Calculated properties

Calculations on ordered MgS0.25Te0.75 in No. 160 with r²SCAN+SOC yield a conduction-band effective mass of 0.26 m₀. With optB88-vdW, we obtain for InSb3STe5 in No. 8 (remark: doubtful: the gap is so narrow that the bands may be inverted) a conduction-band effective mass of 0.22 m₀. With r2SCAN meta-GGA, we obtain for Zn4SnGe3N8 in No. 1 a conduction-band effective mass of 0.17 m₀. Calculations on CrCdGaF6 in P312 with r²SCAN+rVV10 yield a conduction-band effective mass of 1.52 m₀. With r2SCAN meta-GGA, we obtain for Y3CuO6 in No. 2 a conduction-band effective mass of 2.02 m₀. Calculations on K2NaTaO8 in No. 121 with mTASK yield a conduction-band effective mass of 5.69 m₀. With DFT-LDA, we obtain for KGeP in No. 156 a conduction-band effective mass of 0.26 m₀. With DFT-LDA, we obtain for BaAsO3 in No. 225 a conduction-band effective mass of 0.24 m₀.